## fluorinated ZnO(10-10) surface of wurtzite, 11.9 F per nm², Ta atom (in Cl4Ta; bonded to 4 Cl, and to O and F of the surface) of reacted TaCl5 (split into Cl4Ta (on F, O and Zn) and Cl (on Zn)), adsorbate coverage of 0.75 per nm²
r²SCAN ΔSCF on r²SCAN+rVV10 geometries results
remark: not checked against measurements; the surface is metastable, as it has a lower form; other products may be lower; functionals disagree widely; less sure for a transition metal in a compound
Ta 4f7/2 XPS shift due to initial-state effects, relative to Ta with 5 bonded Cl neighbors in TaCl5 vapor: 1.28 eV